Computed values

SrHg3Ga in #107, ε_[100] = +1.5%, uniaxial by LDA -> density of electronic states g(E) within roughly 0.2 eV on either side of the Fermi level 0.380 states/eV per atom, strain energy per atom 0.911 meV per atom, σ_uniaxial (tensile > 0) 0.951 GPa
manganese disilicide (MnSi2) in #181 by HSE06 (remark: doubtful: the run may have ended in a false, metastable or unconverged electronic or spin state) -> density of electronic states g(E) within roughly 0.2 eV on either side of the Fermi level 0.127 states/eV per atom, electron spin polarization in an energy window around EF 97.69 %, largest local magnetic moment (spin contribution) 1.375 Bohr magnetons